Within r2SCAN+rVV10, monoclinic (P21/c) HfO2 with C on 6.25% of the cation sites (stress-free, one quasi-random Hf30C2O64 cell) (remark: not checked against measurements) is found to have an energy referenced to the polar Pca21 structure of -47.1 meV per formula unit. Within PBEsol, monoclinic P21/c HfO2 with 12.5% of the cation sites substituted by Mo and 6.25% left vacant for charge compensation (fully relaxed Hf26Mo4O64 supercell, one special quasi-random structure) (remark: not checked against measurements) is found to have an energy referenced to the polar Pca21 structure of -58.6 meV per formula unit. tetragonal P42/nmc Hf0.5Zr0.5O2 with Ti substituting 12.5% of the cations (fully relaxed Hf14Zr14Ti4O64 supercell, one special quasi-random structure) was studied in PBEsol (remark: the same calculation in r2SCAN+rVV10 missed its lab check; the tetragonal cell is distorted, and is tetragonal only on average), where its energy referenced to the polar Pca21 structure equals 25.5 meV per formula unit. antipolar Pbca-ZrO2 with 12.5% of the host cations replaced by yttrium and 3.12% of the oxygen sites left vacant to compensate (fully relaxed Zr28Y4O62 supercell, one special quasi-random structure) was studied in HSE06 on r2SCAN+rVV10 geometries (remark: not checked against measurements; a more distorted form of the stress-free polar phase is lower), where its energy referenced to the polar Pca21 structure equals -13.3 meV per formula unit. Within r2SCAN, vacancy-compensated antipolar Pbca-ZrO2 (6.25 cation% La, 6.25 cation% Al, 3.12% of O sites vacant) (fully relaxed Zr28La2Al2O62 supercell, one special quasi-random structure) (remark: not checked against measurements; the polar phase is strongly distorted) is found to have an energy referenced to the polar Pca21 structure of -0.7 meV per formula unit. Within PBEsol, Co-doped orthorhombic Pbcn Hf0.5Zr0.5O2 with 3.12% of cation sites doped and charge-compensating O vacancies on 1.56% of O sites (fully relaxed Zr16Hf15CoO63 supercell, one special quasi-random structure) (remark: not checked against measurements) is found to have an energy referenced to the polar Pca21 structure of 113.6 meV per formula unit. Within r2SCAN+rVV10, Ni-doped orthorhombic Pbcn HfO2 with 3.12% of cation sites doped and charge-compensating O vacancies on 1.56% of O sites (fully relaxed Hf31NiO63 supercell, one special quasi-random structure) (remark: not checked against measurements) is found to have an energy referenced to the polar Pca21 structure of 75.9 meV per formula unit. Within r2SCAN, Y-doped monoclinic Hf0.5Zr0.5O2 (P21/c) with Y on 18.8% of cation sites and charge-compensating vacancies on 4.69% of O sites (fully relaxed Hf13Zr13Y6O61 supercell, one special quasi-random structure) (remark: not checked against measurements; the polar phase is strongly distorted; a more distorted form of the stress-free polar phase is lower) is found to have an energy referenced to the polar Pca21 structure of -25.6 meV per formula unit. aluminum- and tantalum-codoped HfO2, space group Pbcn (No. 60), cation-site fractions 6.25% Al and 6.25% Ta (fully relaxed Hf28Al2Ta2O64 supercell, one special quasi-random structure) was studied in r2SCAN+rVV10 (remark: not checked against measurements), where its energy referenced to the polar Pca21 structure equals 23.7 meV per formula unit. Within r2SCAN, monoclinic (P21/c) HfO2 with Ti on 6.25% of the cation sites (stress-free, one quasi-random Hf30Ti2O64 cell) (remark: not checked against measurements) is found to have an energy referenced to the polar Pca21 structure of -65.3 meV per formula unit. antipolar Pbca-HfO2 with 18.8% of the host cations replaced by yttrium and 4.69% of the oxygen sites left vacant to compensate (fully relaxed Hf26Y6O61 supercell, one special quasi-random structure) was studied in HSE06 on r2SCAN+rVV10 geometries (remark: not checked against measurements; the polar phase is strongly distorted; a more distorted form of the stress-free antipolar phase is lower), where its energy referenced to the polar Pca21 structure equals 4.7 meV per formula unit. Within r2SCAN, the antipolar Pbca polymorph of ZrO2 containing 12.5% aluminum in its cation sublattice and 6.25% fluorine in its anion sublattice (fully relaxed Zr28Al4O60F4 supercell, one special quasi-random structure) (remark: not checked against measurements; the polar phase is strongly distorted; a more distorted form of the stress-free polar phase is lower) is found to have an energy referenced to the polar Pca21 structure of 18.0 meV per formula unit.